Computed values

Crystal & Case & Functional & Remark & ETS − E(site⁰) − E(HCl, gas) [eV] \\
\hline
normal As-As bond close to the interface between Al2O3 and the As-terminated In0.5Ga0.5As(001) surface & 1.2 Å into the In0.5Ga0.5As from interface 1, the upper As-terminated (001) face of In0.5Ga0.5As against Al2O3, total charge 0, reaction: among the atoms of As-As + HCl, a step that breaks As-As and As-H and forms As-As and As-H & RPBE & one path at one site in one model; a more direct path may be much lower; not checked against measurements & 1.61 \\
vacant O site near the interface of SiO2 on the (001) surface of Si0.75Ge0.25 strained to Si & 5.7 Å into the amorphous SiO2 from interface 1, total charge 0, reaction: Si-Si + HCl → Si-Cl + H-Si & HISS & one path at one site in one model; an end point may not be fully relaxed; may include a change elsewhere in the stack; more than one step, with one saddle converged; not checked against measurements & 1.68 \\
oxygen vacancy (V_O) in the vicinity of the SiO2/Si(001) interface & 0.0 Å into the Si from interface 1, total charge 0, reaction: among the atoms of Si-Si + HCl, a step that breaks Si-Si and Cl-H and forms Si-H, Si-H and Si-Cl & HSE06 & one path at one site in one model; a more direct path may be much lower; not checked against measurements & 2.13 \\